First-principles data

## RbPaS3 (Pm-3m)
an optimally tuned hybrid (PBE-based, with a spin-orbit correction) results
calculated energy difference ΔEg between the smallest direct and fundamental band gaps using the optimally tuned (OT) hybrid: 0.00 eV

## orthorhombic Li3CuS2 (Ibam, no. 72)
an optimally tuned hybrid (PBE-based, with a spin-orbit correction) results
calculated energy difference ΔEg between the smallest direct and fundamental band gaps using the optimally tuned (OT) hybrid: 0.03 eV

## Cs2ThCl6 (Fm-3m)
an optimally tuned hybrid (PBE-based, with a spin-orbit correction) results
calculated energy difference ΔEg between the smallest direct and fundamental band gaps using the optimally tuned (OT) hybrid: 0.00 eV

## hexagonal CaZnOS (P6_3mc, no. 186)
an optimally tuned hybrid (PBE-based, with a spin-orbit correction) results
calculated energy difference ΔEg between the smallest direct and fundamental band gaps using the optimally tuned (OT) hybrid: 0.00 eV

## monoclinic CaSO4·2H2O (C2/c, no. 15)
an optimally tuned hybrid (PBE-based) results
calculated energy difference ΔEg between the smallest direct and fundamental band gaps using the optimally tuned (OT) hybrid: 0.01 eV
optimally tuned short-range exact-exchange fraction: 36.7 %
quadratic spread of the Wannier function used to tune the functional: 1.67 Å²

## monoclinic Sr2(ClO4)4·5H2O (C2, no. 5)
an optimally tuned hybrid (PBE-based, with a spin-orbit correction) results
calculated energy difference ΔEg between the smallest direct and fundamental band gaps using the optimally tuned (OT) hybrid: 0.04 eV

## monoclinic KAuCl3 (C2/m, no. 12)
an optimally tuned hybrid (PBE-based, with a spin-orbit correction) results
calculated energy difference ΔEg between the smallest direct and fundamental band gaps using the optimally tuned (OT) hybrid: 0.04 eV

## BaCu2S2 (Pnma)
an optimally tuned hybrid (PBE-based, with a spin-orbit correction) results
calculated energy difference ΔEg between the smallest direct and fundamental band gaps using the optimally tuned (OT) hybrid: 0.01 eV

## trigonal ZnTiN2 (P3m1, no. 156)
an optimally tuned hybrid (PBE-based, with a spin-orbit correction) results
calculated energy difference ΔEg between the smallest direct and fundamental band gaps using the optimally tuned (OT) hybrid: 0.30 eV

## rhombohedral YBr3 (R-3, no. 148)
an optimally tuned hybrid (PBE-based, with a spin-orbit correction) results
calculated energy difference ΔEg between the smallest direct and fundamental band gaps using the optimally tuned (OT) hybrid: 0.29 eV

## orthorhombic LuOBr (Pmmn, no. 59)
an optimally tuned hybrid (PBE-based, with a spin-orbit correction) results
calculated energy difference ΔEg between the smallest direct and fundamental band gaps using the optimally tuned (OT) hybrid: 0.01 eV

## double perovskite Ba2InSbO6
an optimally tuned hybrid (PBE-based, with a spin-orbit correction) results
calculated energy difference ΔEg between the smallest direct and fundamental band gaps using the optimally tuned (OT) hybrid: 0.00 eV

## monoclinic (NH4)2B4O7·H2O (C2, no. 5)
an optimally tuned hybrid (PBE-based) results
calculated energy difference ΔEg between the smallest direct and fundamental band gaps using the optimally tuned (OT) hybrid: 0.01 eV
optimally tuned short-range exact-exchange fraction: 36.1 %
quadratic spread of the Wannier function used to tune the functional: 0.86 Å²

## rhombohedral H4Si6CO12 (R-3m, no. 166)
an optimally tuned hybrid (PBE-based) results
calculated energy difference ΔEg between the smallest direct and fundamental band gaps using the optimally tuned (OT) hybrid: 0.00 eV
optimally tuned short-range exact-exchange fraction: 39.8 %
quadratic spread of the Wannier function used to tune the functional: 1.14 Å²

## rhombohedral CsH3 (R3m, no. 160)
an optimally tuned hybrid (PBE-based, with a spin-orbit correction) results
calculated energy difference ΔEg between the smallest direct and fundamental band gaps using the optimally tuned (OT) hybrid: 0.05 eV

## rhombohedral KLaS2 (R-3m, no. 166)
an optimally tuned hybrid (PBE-based, with a spin-orbit correction) results
calculated energy difference ΔEg between the smallest direct and fundamental band gaps using the optimally tuned (OT) hybrid: 0.31 eV